## Cu5AlSi2 in No. 55
DFT (r2SCAN) results
free-carrier plasma energy without interband screening: 6.71 eV
minimum unscreened plasma energy over polarizations: 6.58 eV
lowest plasmon energy: 17.92 eV
plasmonic figure of merit −ε′/ε″ at 633 nm: 1.1
α_s (opaque sample): 27 %
visible light transmittance of a 10 nm film: 29 %